zinc tin trioxide (ZnSnO3) (C2/m), (001) surface plane, 5.9 Å thick film
functional: PBEsol
E_vac − E_CBM: 5.7 eV

bcc elemental tantalum, (110) surface plane, 11.6 Å thick film
functional: PBE
surface energy γ: 2.6 J m⁻²
observed: Ta (bcc, Im-3m): mean surface energy = 2.8 J/m²

Al2In3P3Sb2 (Cm)
functional: r2SCAN
calculated band gap Eg: 0.9 eV

AuAgZn2 (Fm-3m), (110) surface, 6.6 Å film
functional: PBEsol
workfunction: 4.7 eV

Pb4SeS3, ultrathin sheet
functional: HSE06
calculated band gap Eg: 2.7 eV

zincblende indium monoantimonide (F-43m), (110) surface plane, 7.0 Å thick film
functional: LDA
remark: doubtful: it includes the strain energy of another functional's geometry
surface energy γ: 0.5 J m⁻²

B4 magnesium monoxide, neutral magnesium vacancy, 48-atom supercell, O-rich conditions
functional: PBEsol
remark: doubtful: it includes the strain energy of another functional's geometry
energy of formation: 3.6 eV

TaSnSe4 (P2/m), ultrathin sheet, 2 layers thick
functional: PET-OMat-S (machine-learned potential)
remark: doubtful: it includes the strain energy of another functional's geometry
cleavage energy Ecl: -0.1 J m⁻²